## Sn3PdIrRhLa3 (space group P-6, hexagonal)
r²SCAN results
average Bader charge of La: 1.45 e
average Bader charge of Rh: -1.06 e
average Bader charge of Ir: -1.65 e
average Bader charge of Pd: -1.12 e
average Bader charge of Sn: -0.17 e

## EuKP4O12 (space group P2_1, monoclinic)
r²SCAN results
heat of formation: -2.56 eV/atom

## RbSF5 (space group Pnma)
r²SCAN results
VB1–VB2 splitting: 0.00 eV

## Pr4As3 (space group I-43d)
r²SCAN+rVV10 results
elastic stiffness C11: 136 GPa
elastic stiffness C12: 43.4 GPa
elastic stiffness C44: 28.1 GPa

## SnSr2S5 (space group P2_12_12, orthorhombic), 119Sn Mössbauer spectrum
r²SCAN results
δIS (Sn, rel. to CaSnO3 or SnO2): 1.32 mm/s
quadrupole splitting ΔEQ of Sn: 1.33 mm/s
principal component of the electric field gradient at the tin site: -15.7 ×10²¹ V/m²
quadrupole asymmetry parameter for tin: 0.35

## Ag3YbP2S8 (space group C2/c, monoclinic)
r²SCAN results
mean atomic volume: 22.2 Å³/atom

## SnGaIn6 (space group P-1, triclinic)
r²SCAN results
average atomic basin volume of indium from Bader analysis: 25.8 Å^3
average atomic basin volume of gallium from Bader analysis: 22.8 Å^3
average atomic basin volume of tin from Bader analysis: 29.5 Å^3

## Sc2PtSi2 (space group Immm)
r²SCAN results
N_3d(EF) of Sc in states/(eV·Sc atom): 0.98
N_5d(EF) of Pt in states/(eV·Pt atom): 0.30
N_3p(EF) of Si in states/(eV·Si atom): 0.21

## PdAg3Cl6F2 (space group C2/m, monoclinic)
r²SCAN results
net magnetization: 0.08 μ_B/atom

## C12H12Cl3N2Sb (space group P-1, triclinic)
r²SCAN+rVV10 results
elastic stiffness C45: -0.3 GPa
elastic stiffness C46: 0.8 GPa
elastic stiffness C56: -0.4 GPa

## HfFe2F8 (space group I-42m, tetragonal)
HSE06 results
largest unsigned sphere-projected magnetic moment among iron sites: 3.46 Bohr magnetons

## Na2Ag3Cl8 (space group C2/m)
r²SCAN+rVV10 results
average atomic basin volume of sodium from Bader analysis: 9.8 Å^3
average atomic basin volume of silver from Bader analysis: 16.9 Å^3
average atomic basin volume of chlorine from Bader analysis: 30.7 Å^3